{"formula": "Ru5Al6", "sg": "#71", "xc": "r2SCAN", "mean atoms-in-molecules (AIM) basin volume for Ru [Å³]": 24.1, "mean atoms-in-molecules (AIM) basin volume for Al [Å³]": 6.1}